When an ordered monolayer of the alcohol C18H38O (R-OH → RO* + H*, R = octadecyl, H* on a surface anion) on bare monoclinic ZrO₂(-111) substrate (4.51 × 10¹⁴ molecules/cm², 2 per cell) is calculated with BEEF-vdW on rev-vdW-DF2 geometries (remark: this kind of calculation missed its lab check; such changes were mostly too negative; protons moved, so the layer isn't quite the equation's product), the change in work function on coating (the step in the vacuum level, with no band bending) is -1.17 eV.

When an ordered monolayer of the phosphonic acid C8H19O3P (R-PO(OH)2 → RPO3H* + H*, R = octyl, H* on a surface anion) on bare monoclinic HfO2(001) (2.53 molecules per nm², 2 per cell) is calculated with BEEF-vdW on rev-vdW-DF2 geometries (remark: this kind of calculation missed its lab check; such changes were mostly too negative; protons moved, so the layer isn't quite the equation's product; includes a rearrangement of the surface), the change in work function on coating (the step in the vacuum level, with no band bending) is -1.99 eV.

We ran r²SCAN+rVV10 on rev-vdW-DF2 geometries on an ordered monolayer of the phosphonic acid C8H19O3P (R-PO(OH)2 → RPO3H* + H*, R = octyl, H* on a surface anion) on bare rutile TiO2(110) (3.49 × 10¹⁴ molecules/cm², 2 per cell) (remark: this kind of calculation missed its lab check; sensitive to the slab's thickness; such changes were mostly too negative; protons moved, so the layer isn't quite the equation's product) and found that its change in work function on coating (the step in the vacuum level, with no band bending) is -1.49 eV.

When an ordered monolayer of the carboxylic acid C7H5F9O2 (R-COOH → RCOO* + H*, R = 1H,1H,2H,2H-perfluorohexyl, H* on a surface anion) on unfunctionalized Cu₂O(111) (3.23 × 10¹⁴ molecules/cm², 1 per cell) is calculated with rev-vdW-DF2 (remark: this kind of calculation missed its lab check; such changes were mostly too negative; a non-stoichiometric surface may be more stable; protons moved, so the layer isn't quite the equation's product; includes a rearrangement of the surface), the change in work function on coating (the step in the vacuum level, with no band bending) is 0.24 eV.